Relaxed structures from a DFT study of the reaction IrCl(CO)3* → IrCl(CO)2* + CO* on Al/Ir-terminated IrAl(110) precovered with 7.8 H per nm²

They can include metastable forms and reference structures, such as a clean host or a free molecule. Learned potentials proposed many of the starting structures, and made any amorphous part.

A slab (Al32H8Ir32), relaxed in rev-vdW-DF2 with the first 32 atoms held:
72
Lattice="10.4141 0 0 -3.4714 9.8185 0 0 0 25" pbc="T T F"
Ir 0.868 1.227 6
Al 3.471 1.227 6
Ir 6.075 1.227 6
Al 8.678 1.227 6
Al 0 3.682 6
Ir 2.603 3.682 6
Al 5.207 3.682 6
Ir 7.81 3.682 6
Ir -0.868 6.136 6
Al 1.736 6.136 6
Ir 4.339 6.136 6
Al 6.943 6.136 6
Al -1.736 8.591 6
Ir 0.868 8.591 6
Al 3.471 8.591 6
Ir 6.075 8.591 6
Al 0 0 8.126
Ir 2.603 0 8.126
Al 5.207 0 8.126
Ir 7.81 0 8.126
Ir -0.868 2.455 8.126
Al 1.736 2.455 8.126
Ir 4.339 2.455 8.126
Al 6.943 2.455 8.126
Al -1.736 4.909 8.126
Ir 0.868 4.909 8.126
Al 3.471 4.909 8.126
Ir 6.075 4.909 8.126
Ir -2.603 7.364 8.126
Al 0 7.364 8.126
Ir 2.603 7.364 8.126
Al 5.207 7.364 8.126
Ir 0.899 1.207 10.234
Ir 6.08 1.232 10.192
Ir 7.838 3.647 10.201
Ir 2.567 3.714 10.232
Al 5.207 3.688 10.242
Ir 4.307 6.161 10.205
Ir 0.846 8.623 10.232
Ir 6.112 8.552 10.236
Al 8.675 1.202 10.26
Al 3.489 1.258 10.279
Al -0.003 3.675 10.281
Ir -0.873 6.131 10.258
Al 6.929 6.101 10.278
Al 1.732 6.151 10.284
Al -1.733 8.583 10.282
Al 3.48 8.61 10.257
Ir 9.521 2.426 12.339
Ir 4.37 2.518 12.273
Ir 6.042 4.849 12.266
Ir 2.637 7.398 12.338
Ir 4.348 9.809 12.267
Ir 2.617 0.015 12.401
Al 10.384 0.011 12.403
Al 5.257 0.063 12.434
Al 1.756 2.473 12.398
Al 8.611 4.818 12.437
Ir 0.856 4.917 12.403
Ir 7.805 7.33 12.403
Al 0.041 7.379 12.371
Al 3.501 4.95 12.519
Al 5.173 7.314 12.472
Al 6.95 2.445 12.588
H 1.808 0.616 13.688
H 1.664 4.322 13.692
H 0.06 5.494 13.699
H -1.828 6.731 13.7
H 6.956 7.89 13.684
H -0.006 9.288 13.687
H -0.533 2.099 13.892
H 2.218 7.79 13.864
